First-principles data

According to SOGGA, a substitutional Sb impurity at the Sn site in Au₂Cu₂Sn in P4/mbm (1 in 6) has a DOS near E_F (about ±0.4 eV) of 0.276 states/eV per atom. At the optB88-vdW level, Rh substituting for Ti in Ti2AlC MAX phase in P63/mmc (1 in 16) shows a DOS near E_F (about ±0.4 eV) of 0.484 states/eV per atom.